First-principles data

TiHfCN [No. 160], Pb-for-Hf substitution (Pb<sub>Hf</sub>), 1 out of 7 by WC => electronic density of states near the Fermi level (within about 0.4 eV) 0.312 states/eV per atom
TaTiZnSi [Fmmm] by DFT (PBE) => electronic density of states near the Fermi level (within about 0.4 eV) 0.554 states/eV per atom